r²SCAN gives Al2InO6Sc (112) (space group Pna21) a surface energy of 1.45 J m⁻². r²SCAN predicts that tantalum carbide (10-10) (space group P63/mmc) has a surface energy of 2.28 J m⁻². Measurements on TaC (phase not stated) find a mean surface energy of 1.29 J/m² (1373 K). r²SCAN gives the (110) surface of BaCuGa (space group P213) a surface energy of 0.75 J m⁻². r²SCAN+rVV10 predicts that CF2O4S (001) (space group Cmm2) has a surface energy of 0.12 J m⁻². r²SCAN+rVV10 predicts that Ba3SeSi3Sn (10-14) (space group R3c) has a surface energy of 0.50 J m⁻². r²SCAN predicts that Mg3Se2Te (01-11) (space group P-3m1) has a surface energy of 0.38 J m⁻². r²SCAN predicts that the (10-10) surface of TlTa6Se8 (space group P-6) has a surface energy of 0.67 J m⁻². r²SCAN predicts that β-tantalum oxynitride (111) has a surface energy of 1.57 J m⁻². r²SCAN+rVV10 predicts that the (100) surface of BaAl2Te4 (space group P4/nbm) has a surface energy of 0.32 J m⁻². r²SCAN predicts that O24SiSr8Ti7 (100) (space group Pm-3m) has a surface energy of 1.22 J m⁻². r²SCAN+rVV10 predicts that Ba2CaMoO6 (110) (space group I4/m) has a surface energy of 1.15 J m⁻². r²SCAN gives Ge2NiPr (111) (space group Cmcm) (without spin polarization) a surface energy of 1.21 J m⁻². r²SCAN gives Hf2Sb (001) (space group I4/mmm) a surface energy of 1.25 J m⁻². r²SCAN predicts that the (011) surface of Sr2HfTiO6 (space group Pc) has a surface energy of 1.30 J m⁻². r²SCAN predicts that AsHfIr (112) (space group Pnma) has a surface energy of 1.26 J m⁻². r²SCAN+rVV10 gives HfOZr3 (310) (space group Pm-3m) a surface energy of 2.18 J m⁻².